First-principles data

When Hf substituting for Ti in Ti2ZnN [P63/mmc] (1 in 16) is calculated with BEEF-vdW (remark: doubtful: it includes the strain energy of another functional's geometry), the substitution energy is 0.2 eV.